Calculated properties

formula & system & functional & remark & transition-state Bader charge q of the reacting silicon atom [e] & transition-state Bader charge q of the reacting oxygen atom [e] & transition-state Bader charge q of the reacting fluorine atom [e] & transition-state Bader charge q of the reacting nitrogen atom [e] \\
\hline
a-SiO$_{2}$ (1.4 free OH nm⁻²) & etch step (*O)3Si(OH) + HF(g) + NH3(g) → (*O)2SiF(OH) + *OH + NH3(g) (HF breaking the Si-O back bond, with NH3 as the proton's relay), at the Si atom initially coordinated to four O atoms at 1.62, 1.63, 1.65 and 1.66 Å, breaking the 1.66 Å bond, 1.45 nm² supercell & r²SCAN+rVV10 & one patch of a glass that a learned potential made; one site of one small amorphous model; the saddle covers only a later part of the step; the saddle may be that of another motion; the surface is metastable, as it has a lower form; charges from the smooth valence density & 3.25 & -1.60 & -0.87 & -1.33 \\